Computed values

| Formula | Case | Method | Remark | Transition level above valence band of 4H-SiC (-1/-2) [eV] | Transition level above valence band of 4H-SiC (-2/-3) [eV] |
|---|---|---|---|---|---|
| Si vacancy with added H near the interface of SiO2 on the polar faces of 4H-SiC | 3.2 Å deep in 4H-SiC, interface 1, Si-face (0001) 4H-SiC/SiO2 | DFT-r2SCAN | one site in one model; the same calculation in HSE06 missed its lab check | 1.68 | 2.30 |